DFT results

HSE06+D3(BJ) gives a Se vacancy with added NH near the interface of amorphous HfO2 on monolayer WSe2 (distance to interface 1 = 1.6 Å, in 1L-WSe2) (remark: one site in one model; not checked against measurements) a free-radical NH binding energy (positive for binding), total charge 0 unchanged of 6.72 eV, a free-radical NH binding energy (positive for binding), total charge -1 unchanged of 5.92 eV, a binding energy (positive if bound) relative to a free NH radical (Fermi level at the VBM of monolayer WSe2) of 6.72 eV and a binding energy (positive if bound) relative to a free NH radical (Fermi level at mid-gap of monolayer WSe2) of 6.72 eV.
HSE06 predicts that an O vacancy with added NH near the interface of HfO2/SiO2 on Si(001) (0.1 Å into the amorphous SiO2 from interface 1, the upper (001) face of Si against SiO2) (remark: one site in one model; not checked against measurements) has a free-radical NH binding energy (positive for binding), total charge 0 unchanged of 5.23 eV, a binding energy of NH (positive for bound) referenced to the free NH radical, EF at the valence-band maximum of Si of 5.23 eV, an energy released on binding a free NH radical, Fermi level at the middle of the Si band gap of 5.23 eV and an Eb relative to an isolated NH radical (positive if bound), EF at the conduction-band minimum of Si of 5.23 eV.
r2SCAN predicts that a V_O–NH complex near the o-Hf0.5Zr0.5O2(100)/a-Al2O3 interface (0.0 Å into the a-Al2O3 from interface 1) (remark: one site in one model; a lower structure may be missing; the passivant doesn't stay bonded at the defect; not checked against measurements) has a free-radical NH binding energy (positive for binding), total charge +2 unchanged of 1.83 eV and a binding energy (positive if bound) relative to a free NH radical (Fermi level at the VBM of orthorhombic Hf0.5Zr0.5O2) of 3.34 eV.
r2SCAN gives a V_O–NH complex near the a-SiO2/a-InGaZnO4 interface (model 2) (1.3 Å into the a-InGaZnO4 from interface 2) (remark: one site in one model; a lower structure may be missing; the passivant doesn't stay bonded at the defect; the defect moves or rebonds away from this site; includes a wider rearrangement of the stack; an unsure charge correction; not checked against measurements) a binding energy of NH relative to the free radical (Fermi energy at the centre of the band gap of amorphous InGaZnO4, positive if favourable) of 3.91 eV.